one-shot HSE06 on r2SCAN+rVV10 orbitals and geometries gives a free-standing (001) film of 12 cation layers cut from polar orthorhombic (Pca21) HfO2 (polar axis c, with 2 H2O taken up on each face and 1 × (H⁺ taken off on the positive face and H⁺ added on the negative face) per 26 Å² cell) (remark: not checked against measurements; sensitive to the arrangement of H; the k-mesh can miss a band edge) an electron affinity (from the bulk band edge, polarization's positive face) of 0.83 eV and an electron affinity (from the bulk band edge, polarization's negative face) of -0.49 eV. one-shot HSE06 on r2SCAN+rVV10 orbitals and geometries gives a freestanding ZrO2 membrane with (111) faces and 5 cation layers, derived from the polar oIII polymorph (Pca2_1) (polar axis c, with 4 × (O replaced by NH) on each face per 46 Å² cell) (remark: not checked against measurements; sensitive to the arrangement of H; the k-mesh can miss a band edge) an electron affinity (from the bulk band edge, polarization's positive face) of -0.01 eV and an electron affinity (from the bulk band edge, polarization's negative face) of 1.26 eV.